Computed values

At the PBEsol level, Cs4Pt2S2TeSe in No. 8 shows a lowest optical phonon at the zone centre (negative if imaginary) of 34.96 cm⁻¹.

At the r2SCAN level, SrIn2O4 in Ama2 shows a lowest optical phonon at the zone centre (negative if imaginary) of -64.08 cm⁻¹, a mean electronic relative permittivity of 3.616 and a long-wavelength refractive index (mean over directions) of 1.902.

At the r2SCAN level, half-Heusler ZrPtSn (+3% uniaxial strain along [001]) shows a lowest optical phonon at the zone centre (negative if imaginary) of 157.4 cm⁻¹.

According to MACE-MPA-0 (machine-learned potential), SrMoF6 in No. 87 (+2% uniaxial strain along [110], other dimensions held) has a lowest optical phonon at the zone centre (negative if imaginary) of 32.36 cm⁻¹.

According to rVV10, NbBTe in No. 166 has a lowest optical phonon at the zone centre (negative if imaginary) of 74.79 cm⁻¹.

At the r2SCAN level, LaBiIn2O6 in No. 44 shows a lowest optical phonon at the zone centre (negative if imaginary) of -77.73 cm⁻¹, a mean electronic relative permittivity of 5.123 and a long-wavelength refractive index (mean over directions) of 2.263.

According to PBEsol, InGa2BP4 in Pm has a lowest optical phonon at the zone centre (negative if imaginary) of 54.52 cm⁻¹.

According to r2SCAN, AlBN2 in Pmn21 (at 4 GPa) has a lowest optical phonon at the zone centre (negative if imaginary) of 296.0 cm⁻¹, a mean lattice thermal conductivity at 300 K of 74.53 W/(m K) and a mean lattice thermal conductivity at 300 K with a single isotope of each element of 76.26 W/(m K).